An added F atom (bonded to 1 Si at 1.60 Å; 0.9 Å into the amorphous SiO2 from the Si/SiO2 interface at the channel's lower face) at a Si dangling bond (backed by two Si and one O) with added F (charge 0; 0.2 Å into the amorphous SiO2 from the Si/SiO2 interface at the channel's lower face) in a stack of HfO2/nitrided SiO2 on Si(001) was studied in HSE (remark: one small model of the interface), where its ground-state intrinsic atomic orbital charge q_IAO of F equals -0.54 e.